Computed values

compound	case	method	remark	result
(101) surface of α-cristobalite SiO2 with 4.9 Q³ silanols per nm²	reaction O-Zr(C5H5)(NMe2)2* + H2 → O-ZrH(C5H5)(NMe2)* + HNMe2 (co-reactant's ligand exchange; following O-H* + ZrCp(NMe2)3 → O-Zr(C5H5)(NMe2)2* + HNMe2; the grafted Zr is bonded to one O of the surface), 1.63 nm² surface cell	HSE06-D3(BJ)//r2SCAN+rVV10 with a ωB97M-V cluster correction	not checked against measurements	adsorption energy before reaction (negative if bound) -0.10 eV
otherwise Cl-passivated Ge(001)-2×1 surface	reaction C2H4(g) → C2H4* (addition to dangling bonds; one C atom bonds to each site) at the two atoms of one dimer (bare Ge and bare Ge), surface cell area 2.56 nm²	HSE06-D3(BJ)//r2SCAN+rVV10 with a ωB97M-V cluster correction	not checked against measurements	adsorption energy before reaction (negative if bound) -1.08 eV; reaction energy (from the separated reactants to the product) -1.70 eV
Si(100)-(2×1), with one Br on each dimer atom	etch step (*Si)2(*SiBr)SiBr + H2O(g) → (*Si)2SiBr(OH) + *SiHBr (H2O breaking the Si-Si dimer bond), 1.18 nm² cell	HSE06-D3(BJ)//r2SCAN+rVV10	not checked against measurements	adsorption energy before reaction (negative if bound) -0.24 eV
a-Si3N4 (NH2 areal density = 4.3 nm⁻², NH areal density = 4.3 nm⁻²)	etch step (*N)3Si(OH) + H2O(g) → (*N)2Si(OH)2 + *NH (H2O breaking the Si-N back bond, with a neighbouring group of the surface as the proton's relay), at the silicon atom that originally has one 1.65 Å Si-O bond and 1.73, 1.78 and 1.79 Å Si-N bonds, losing the 1.73 Å bond, 1.16 nm² per cell	RPBE//r2SCAN+rVV10	not checked against measurements; one patch of a glass that a learned potential made; one site of one small amorphous model; the surface is metastable, as it has a lower form	adsorption energy before reaction (negative if bound) -0.32 eV; reaction energy (from the separated reactants to the product, at the best site found) -1.13 eV